{"formula": "monoclinic Ru2Nb2C3", "sg": "#12", "case": "(010) plane strained biaxially by +1%", "xc": "GGA-PBEsol", "electronic density of states near the Fermi level (within about 0.2 eV) [states/eV per atom]": 0.383, "strain energy per atom [meV/atom]": 2.536, "mean in-plane stress σ_∥ (positive = tensile) [GPa]": 3.749}
{"formula": "trigonal CaYLi2In2", "sg": "#164", "xc": "HSE", "electronic density of states near the Fermi level (within about 0.2 eV) [states/eV per atom]": 0.482}
{"formula": "monoclinic FeMn3Pd3", "sg": "#8", "xc": "GGA-PBEsol", "remark": "not the ground state", "electronic density of states near the Fermi level (within about 0.2 eV) [states/eV per atom]": 0.773, "spin polarization P close to the Fermi level [%]": -43.10, "largest local spin magnetic moment μ_spin [Bohr magnetons]": 3.812}
{"formula": "orthorhombic Cr3C2", "sg": "#63", "xc": "LDA", "electronic density of states near the Fermi level (within about 0.2 eV) [states/eV per atom]": 0.733}
{"formula": "Ru3PtNiAl5", "sg": "P4mm", "case": "+3% shear strain between [001] and [100]", "xc": "r²SCAN", "electronic density of states near the Fermi level (within about 0.2 eV) [states/eV per atom]": 0.378, "strain energy per atom [meV/atom]": 4.229, "shear stress σ_s [GPa]": 3.441}
{"formula": "Bi4As3Se", "sg": "Pm", "xc": "LDA", "electronic density of states near the Fermi level (within about 0.2 eV) [states/eV per atom]": 0.399}
{"formula": "tetragonal U3Si", "case": "(100) plane strained biaxially by +2.4%, remaining dimensions unchanged", "xc": "HSE", "remark": "doubtful: the average over energy may be far from the value at the Fermi level itself, and can even change the other way", "electronic density of states near the Fermi level (within about 0.2 eV) [states/eV per atom]": 1.030}
{"formula": "orthorhombic MoAs2", "sg": "#36", "case": "(001) plane strained biaxially by +1%", "xc": "r²SCAN", "electronic density of states near the Fermi level (within about 0.2 eV) [states/eV per atom]": 0.181, "strain energy per atom [meV/atom]": 3.035, "mean in-plane stress σ_∥ (positive = tensile) [GPa]": 2.915}
{"formula": "tetragonal Hf5Cd4Al", "sg": "#123", "xc": "PBEsol+SOC", "electronic density of states near the Fermi level (within about 0.2 eV) [states/eV per atom]": 0.886}
{"formula": "Ni2Ru7", "sg": "Immm", "xc": "AM05", "electronic density of states near the Fermi level (within about 0.2 eV) [states/eV per atom]": 1.188}
{"formula": "cubic Cr3Ge", "sg": "#225", "case": "(111) plane strained biaxially by +0.5%", "xc": "TASK", "electronic density of states near the Fermi level (within about 0.2 eV) [states/eV per atom]": 0.729, "mean carrier speed at the Fermi energy [10⁵ m/s]": 2.973, "spin polarization P close to the Fermi level [%]": 19.39, "largest local spin magnetic moment μ_spin [Bohr magnetons]": 3.271}
{"formula": "orthorhombic Cr5Co", "sg": "#65", "case": "lattice parameters set to V5Co values", "xc": "r²SCAN", "remark": "doubtful", "electronic density of states near the Fermi level (within about 0.2 eV) [states/eV per atom]": 0.754, "spin polarization P close to the Fermi level [%]": 23.89, "largest local spin magnetic moment μ_spin [Bohr magnetons]": 2.276}
{"formula": "Sc2TiPd", "sg": "P4/mmm", "case": "on the lattice of Sc2ZrPd", "xc": "GGA-PBEsol", "remark": "doubtful", "electronic density of states near the Fermi level (within about 0.2 eV) [states/eV per atom]": 1.346, "mean carrier speed at the Fermi energy [10⁵ m/s]": 2.365}
{"formula": "trigonal NiAg2CuIn2", "sg": "#156", "case": "(0001) plane strained biaxially by -4.5%", "xc": "r²SCAN", "electronic density of states near the Fermi level (within about 0.2 eV) [states/eV per atom]": 0.296, "strain energy per atom [meV/atom]": 45.62, "mean in-plane stress σ_∥ (positive = tensile) [GPa]": -9.097}
{"formula": "monoclinic FeWS2Se2", "sg": "#12", "case": "lattice parameters set to SnWS2Se2 values", "xc": "LDA", "electronic density of states near the Fermi level (within about 0.2 eV) [states/eV per atom]": 0.961, "largest local spin magnetic moment μ_spin [Bohr magnetons]": 2.712}
{"formula": "rhombohedral In2NAs", "sg": "#160", "case": "lattice parameters set to In2NSb values", "xc": "r²SCAN", "electronic density of states near the Fermi level (within about 0.2 eV) [states/eV per atom]": 0.231}
{"formula": "tetragonal InAl4N2As3", "sg": "#119", "xc": "GGA-PBEsol", "electronic density of states near the Fermi level (within about 0.2 eV) [states/eV per atom]": 0.130, "shear modulus (VRH average) [GPa]": 33.96, "aggregate Young's modulus Y (VRH) [GPa]": 91.07, "single-crystal elastic constant C11 [GPa]": 140.8, "single-crystal elastic constant C12 [GPa]": 84.90, "single-crystal elastic constant C13 [GPa]": 80.72}
{"formula": "PbMoF6", "sg": "I4/m", "xc": "LDA", "electronic density of states near the Fermi level (within about 0.2 eV) [states/eV per atom]": 0.948, "spin polarization P close to the Fermi level [%]": 100, "largest local spin magnetic moment μ_spin [Bohr magnetons]": 1.610}
{"formula": "tetragonal RuNiAl2", "sg": "#123", "case": "(100) plane strained biaxially by +1%", "xc": "v2-sregTM", "electronic density of states near the Fermi level (within about 0.2 eV) [states/eV per atom]": 0.225, "mean carrier speed at the Fermi energy [10⁵ m/s]": 6.275}
{"formula": "tetragonal Sr2RhCdN", "sg": "#123", "case": "lattice parameters set to Sr2RhZnN values", "xc": "GGA-PBEsol", "electronic density of states near the Fermi level (within about 0.2 eV) [states/eV per atom]": 0.379, "shear modulus (VRH average) [GPa]": 39.11, "aggregate Young's modulus Y (VRH) [GPa]": 100.7, "single-crystal elastic constant C11 [GPa]": 131.9, "single-crystal elastic constant C12 [GPa]": 16.47, "single-crystal elastic constant C13 [GPa]": 45.03}
{"formula": "tetragonal Zr2TiSi2", "sg": "#127", "xc": "GGA-PBEsol", "electronic density of states near the Fermi level (within about 0.2 eV) [states/eV per atom]": 0.994}
{"formula": "tetragonal GdCr2Ge2", "sg": "#139", "case": "lattice parameters set to NpCr2Ge2 values", "xc": "GGA-PBEsol", "electronic density of states near the Fermi level (within about 0.2 eV) [states/eV per atom]": 0.520, "spin polarization P close to the Fermi level [%]": -8.41, "largest local spin magnetic moment μ_spin [Bohr magnetons]": 6.971}
{"formula": "orthorhombic Ni2In", "sg": "#63", "case": "+3% [100] uniaxial strain", "xc": "r2SCAN-L", "electronic density of states near the Fermi level (within about 0.2 eV) [states/eV per atom]": 0.719}
{"formula": "monoclinic FeCo2Pt4Ni", "sg": "#10", "case": "(100) plane strained biaxially by +1%", "xc": "r²SCAN", "electronic density of states near the Fermi level (within about 0.2 eV) [states/eV per atom]": 0.757, "spin polarization P close to the Fermi level [%]": -62.63, "largest local spin magnetic moment μ_spin [Bohr magnetons]": 3.274}
{"formula": "Nb3Au2", "sg": "I4/mmm", "case": "-1% biaxial strain in the (001) plane", "xc": "SCAN", "electronic density of states near the Fermi level (within about 0.2 eV) [states/eV per atom]": 0.665}
{"formula": "monoclinic Hf2TiTe6", "sg": "#12", "xc": "rev-vdW-DF2", "electronic density of states near the Fermi level (within about 0.2 eV) [states/eV per atom]": 0.351}
{"formula": "cubic Sr2NiTaO6", "sg": "#225", "xc": "SCAN", "electronic density of states near the Fermi level (within about 0.2 eV) [states/eV per atom]": 0.134, "spin polarization P close to the Fermi level [%]": 100, "largest local spin magnetic moment μ_spin [Bohr magnetons]": 1.049}
{"formula": "tetragonal TaPd6Al", "sg": "#123", "xc": "revTPSS", "electronic density of states near the Fermi level (within about 0.2 eV) [states/eV per atom]": 0.134}
{"formula": "orthorhombic Fe2YO", "sg": "#74", "xc": "GGA-PBEsol", "electronic density of states near the Fermi level (within about 0.2 eV) [states/eV per atom]": 0.565, "spin polarization P close to the Fermi level [%]": -44.60, "largest local spin magnetic moment μ_spin [Bohr magnetons]": 0.993}
{"formula": "rhombohedral ZrTa3C3Si", "sg": "#160", "xc": "HSE", "electronic density of states near the Fermi level (within about 0.2 eV) [states/eV per atom]": 0.417}
{"formula": "SnCd4Se4Te", "sg": "R3m", "case": "+2.4% biaxial strain in the (0001) plane, other dimensions held", "xc": "GGA-PBEsol", "electronic density of states near the Fermi level (within about 0.2 eV) [states/eV per atom]": 0.146, "strain energy per atom [meV/atom]": 11.25, "mean in-plane stress σ_∥ (positive = tensile) [GPa]": 3.166}
{"formula": "cubic TaCoNiGa", "sg": "#216", "case": "lattice parameters set to TaCoNiAl values", "xc": "GGA-PBEsol", "electronic density of states near the Fermi level (within about 0.2 eV) [states/eV per atom]": 0.979, "mean carrier speed at the Fermi energy [10⁵ m/s]": 2.145, "shear modulus (VRH average) [GPa]": 19.88, "aggregate Young's modulus Y (VRH) [GPa]": 57.88, "single-crystal elastic constant C11 [GPa]": 238.3, "single-crystal elastic constant C12 [GPa]": 207.1}